## reaction 2 Ni(dmap)2(g) + SiHCl3(g) + H2(g) → Ni2Si(s) + 2 Hdmap(g) + 2 CH3N(CH3)CH2C(CH3)O(g) + 3 HCl(g), Hdmap: 1-dimethylamino-2-propanol, dmap: 1-dimethylamino-2-propoxide
rev-vdW-DF2 results
remark: this method missed its lab check, putting depositions too far uphill
electronic reaction energy: 0.82 eV
reaction free energy with each gas at 1 bar (200 °C): -2.38 eV
reaction free energy with each gas at 1 bar (300 °C): -3.01 eV
reaction free energy with each gas at 1 bar (400 °C): -3.64 eV

## lone Ni adatom on 1.5% biaxially compressed Ta(110)
RPBE results
remark: not checked against measurements
hopping diffusion barrier in the easiest direction: 0.447 eV